Computed values

H at an interstitial site in amorphous In-Ga oxide (In:Ga = 1:1 at. ratio), number of atoms: 180, sample index: 2; HSE06 + transition-state theory with r²SCAN prefactors (remark: a learned potential made the glass; the activation energy is too high, to judge by measurements); common logarithm of the pre-exponential diffusion constant D₀ in cm² s⁻¹, charge state +1, 100 to 400 °C: -1.3
hydrogen interstitial defect in amorphous In-Ga-Zn oxide of metal composition In:Ga:Zn = 2:1:1, number of atoms: 171, sample index: 4; HSE06 (relaxed in HSE06) + transition-state theory with r²SCAN prefactors (remark: a learned potential made the glass; the activation energy is too high, to judge by measurements); common logarithm of the pre-exponential diffusion constant D₀ in cm² s⁻¹, charge state +1, 100 to 400 °C: -2.7